DFT results

a free-standing (112) film of 8 cation layers cut from tetragonal (P42/nmc) Hf0.5Zr0.5O2, indexed on a 3.6 × 3.6 × 5.2 Å cell, Hf and Zr in alternate planes, with 3 × (O replaced by NH) on each face per 37 Å² cell
functional: HSE06 on r²SCAN+rVV10 geometries
remark: this method missed its lab check; sensitive to the arrangement of H; the k-mesh can miss a band edge
ionisation energy (from the bulk band edge, mean of both faces): 6.16 eV

(001) slab in vacuum with 2 cation layers cleaved from bulk α-PbO2-type TiO2 (space group Pbcn), indices based on a 4.5 × 5.5 × 4.9 Å unit cell, bare surfaces
functional: HSE06 on r²SCAN+rVV10 geometries
remark: not checked against measurements; the film left that phase as it relaxed, and what it became depends on the search; the k-mesh can miss a band edge
ionisation energy (mean of both faces): 8.01 eV
electron affinity (mean of both faces): 3.95 eV
calculated band gap (counting any surface states): 4.06 eV

free-standing HfO2 slab (parent phase: non-polar orthorhombic Pbcn, orientation: (111), cation layers: 5), clean surfaces, biaxial strain ε = +1.5%, indices of the 4.9 × 5.7 × 5.2 Å bulk cell
functional: r²SCAN+rVV10
remark: not checked against measurements; the k-mesh can miss a band edge
ionisation energy (mean of both faces): 6.94 eV
electron affinity (mean of both faces): 2.51 eV
calculated band gap (counting any surface states): 4.43 eV

a free-standing (112) film of 8 cation layers cut from tetragonal (P42/nmc) ZrO2, indexed on a 3.6 × 3.6 × 5.2 Å cell, with 5 H2O taken up on each face per 37 Å² cell
functional: one-shot HSE06 on r²SCAN+rVV10 orbitals and geometries
remark: this method missed its lab check; it may have no barrier to the lower form; some molecules are loosely bound and turn easily; sensitive to the arrangement of H; only metastable; the k-mesh can miss a band edge
ionisation energy (from the bulk band edge, mean of both faces): 6.74 eV